Computed values

| formula | space group | case | method | remark | result | experiment |
|---|---|---|---|---|---|---|
| NiSi2(310) surface | Fm-3m, #225 | - | optB88-vdW//rev-vdW-DF2 | not checked against measurements | work function 4.94 eV | NiSi2 (Fm-3m): work function 5.03 eV |
| amorphous SiO2 film surface with an areal OH density of 4.1/nm² | - | reaction O-H* + HfCp(NMe2)3 → O-Hf(C5H5)(NMe2)2* + HNMe2 (HfCp(NMe2)3 = (cyclopentadienyl)tris(dimethylamido)hafnium) at a full inhibitor layer of bis(dimethylamino)dimethylsilane (bound by SiMe2(NMe2)2 + H* → SiC4H12N* + C2H7N; 2.1 per nm²), less one molecule per cell,, at a gas pressure of 10 Pa, in a 1.45 nm² simulation cell | transition-state theory on r²SCAN+rVV10 | not checked against measurements; one patch of a glass that a learned potential made; the reference layer relaxed to a lower form; the slab has a lower form; with estimated vibrations | log10 of the net rate per site in s⁻¹, ignoring competing reactions (150 °C) 4.0; log10 of the net rate per site in s⁻¹, ignoring competing reactions (250 °C) 3.2; log10 of the net rate per site in s⁻¹, ignoring competing reactions (350 °C) 2.3 | - |
| Ge(111), with one H on each top Ge atom | - | reaction Ge-H* + HfCl4 → Ge-HfCl3* + HCl (ligand exchange on a hydrogen-ended surface), 1.25 nm² cell | r²SCAN+rVV10 | - | H-Cl distance at the transition state (a bond that the reaction forms) 1.42 Å; Hf-Ge distance at the transition state (a bond that the reaction forms) 2.88 Å; Ge-H distance at the transition state (a bond that the reaction breaks) 2.12 Å; Hf-Cl distance at the transition state (a bond that the reaction breaks) 2.65 Å; lower bound on the transition state's imaginary frequency 198 cm-1 | - |
| bare Ru(0001) | - | reaction Ti(NMe2)4 → Ti(NMe2)3* + NMe2* (Ti(NMe2)4 = tetrakis(dimethylamido)titanium) at a full inhibitor layer of bis(dimethylamino)dimethylsilane (bound by SiMe2(NMe2)2 → SiC6H17N2* + ½ H2; 1.9 per nm²), less one molecule per cell,, 1.57 nm² cell, gas at 10 Pa | transition-state theory on r²SCAN+rVV10 | not checked against measurements; from a constrained structure, not a true saddle; the inhibitors move aside, over an unknown barrier; the product can fall back, so it assumes a further step that takes 1 s; the top may be a constrained point on the way into the layer; with estimated vibrations | log10 of the net rate per site in s⁻¹, ignoring competing reactions (150 °C) -0.8; log10 of the net rate per site in s⁻¹, ignoring competing reactions (250 °C) -2.7; log10 of the net rate per site in s⁻¹, ignoring competing reactions (350 °C) -5.4 | - |